DFT results

Task: estimate the r2SCAN meta-GGA result for the (111) surface of orthorhombic ordered Ta0.5Nb0.5B (space group Pmn21, No. 31).
Answer: surface formation energy 3.5 J/m^2

Q: What does r2SCAN meta-GGA give for the (001) surface of orthorhombic HfTaP2 (space group Pmmn, No. 59)?
A: The surface formation energy is 1.2 J/m^2.

Task: estimate the r2SCAN meta-GGA result for the (001) surface of Ni26Pt4Au2GaGe30B (space group Pm) (no spin).
Answer: surface formation energy 1.3 J/m^2

Task: estimate the GGA-PBEsol result for the (110) surface of tetragonal PtGe3O8 (space group P-421m, No. 113).
Answer: surface formation energy 1.2 J/m^2

Q: What does r2SCAN meta-GGA give for the (20-1) surface of monoclinic PdAsO4 (space group P2/m, No. 10)?
A: The surface formation energy is 0.6 J/m^2.

Task: estimate the r2SCAN meta-GGA result for the (10-1) surface of triclinic OsSi4P4 (space group P1, No. 1) (remark: may be polar).
Answer: surface formation energy 1.5 J/m^2

Q: What does r2SCAN meta-GGA give for the (11-20) surface of BiInSe3 (space group R3m)?
A: The surface formation energy is 0.4 J/m^2.

Task: estimate the r2SCAN meta-GGA result for the (01-12) surface of rhombohedral GeB31CN31 (space group R3m, No. 160).
Answer: surface formation energy 2.8 J/m^2

Q: What does r2SCAN meta-GGA give for the (31-1) surface of monoclinic Zr2Mo2C3 (space group C2/m, No. 12)?
A: The surface formation energy is 1.9 J/m^2.

Task: estimate the r2SCAN meta-GGA result for the (10-14) surface of hexagonal TiBeB (space group P63/mmc, No. 194).
Answer: surface formation energy 2.8 J/m^2

Task: estimate the r2SCAN+U+rVV10 result for the (10-1) surface of orthorhombic Cu6GaO8 (space group Immm, No. 71).
Answer: surface formation energy 1.6 J/m^2

Task: estimate the r2SCAN meta-GGA result for the (100) surface of cubic Mo3Ni20B6 (space group Fm-3m, No. 225) (nonmagnetic calculation).
Answer: surface formation energy 2.8 J/m^2

Task: estimate the r2SCAN meta-GGA result for the (011) surface of triclinic ZnBe8(SeO5)(SeO4)8 (space group P1, No. 1).
Answer: surface formation energy 0.5 J/m^2

Task: estimate the r2SCAN meta-GGA result for the (100) surface of TaNbC2 (space group Fd-3m).
Answer: surface formation energy 1.6 J/m^2

Q: What does r2SCAN+D4 give for the (001) surface of monoclinic GeSiSe3 (space group C2/m, No. 12)?
A: The surface formation energy is 0.1 J/m^2.

Q: What does r2SCAN+rVV10 give for the (20-1) surface of monoclinic ordered Ga0.2Al0.8N (space group P21, No. 4)?
A: The surface formation energy is 2.5 J/m^2.

Q: What does r2SCAN+rVV10 give for the (001) surface of Hg8AlSbSi2Te16 (space group P-4)?
A: The surface formation energy is 0.3 J/m^2.

Q: What does r2SCAN meta-GGA give for the (101) surface of Ni2GeSi (space group Pmn21) (no spin)?
A: The surface formation energy is 1.5 J/m^2.

Task: estimate the r2SCAN meta-GGA result for the (011) surface of triclinic TaW2Mo (space group P1, No. 1).
Answer: surface formation energy 3.6 J/m^2

Task: estimate the r2SCAN+rVV10 result for the (111) surface of cubic VTc2Ge (space group Fm-3m, No. 225).
Answer: surface formation energy 3.1 J/m^2

Q: What does r2SCAN+rVV10 give for the (02-1) surface of triclinic LiGdHg10Se4S8 (space group P1, No. 1) (remark: perhaps lowered by a distortion)?
A: The surface formation energy is 0.4 J/m^2.

Task: estimate the r2SCAN meta-GGA result for the (211) surface of L12 Pt3Sn (space group Pm-3m).
Answer: surface formation energy 1.6 J/m^2

Task: estimate the r2SCAN meta-GGA result for the (20-21) surface of hexagonal MnRhP (space group P-62m, No. 189).
Answer: surface formation energy 1.4 J/m^2

Q: What does r2SCAN+rVV10 give for the (10-2) surface of monoclinic ZnBe4Se5 (space group P21, No. 4)?
A: The surface formation energy is 0.6 J/m^2.

Task: estimate the r2SCAN meta-GGA result for the (011) surface of orthorhombic BiRhO3 (space group Pnma, No. 62) (remark: may be polar).
Answer: surface formation energy 1.3 J/m^2

Q: What does r2SCAN+rVV10 give for the (11-1) surface of Nb3W2Si3C (space group C2/m)?
A: The surface formation energy is 2.6 J/m^2.

Task: estimate the r2SCAN meta-GGA result for the (01-15) surface of beta-tellurium trioxide.
Answer: surface formation energy 1.6 J/m^2

Q: What does r2SCAN meta-GGA give for the (10-12) surface of trigonal TlPbSbO6 (space group P312, No. 149)?
A: The surface formation energy is 1.0 J/m^2.

Task: estimate the r2SCAN meta-GGA result for the (111) surface of tetragonal CuAlSn2As4 (space group I-42m, No. 121).
Answer: surface formation energy 0.8 J/m^2

Task: estimate the r2SCAN meta-GGA result for the (201) surface of monoclinic Li2Ta5Os3Ir3Al2Sn3 (space group C2, No. 5) (remark: may be polar).
Answer: surface formation energy 2.3 J/m^2

Task: estimate the r2SCAN meta-GGA result for the (301) surface of Hf2NbSi2 (space group P4/mbm).
Answer: surface formation energy 2.5 J/m^2

Q: What does r2SCAN meta-GGA give for the (114) surface of NbAs (space group I41md)?
A: The surface formation energy is 2.0 J/m^2.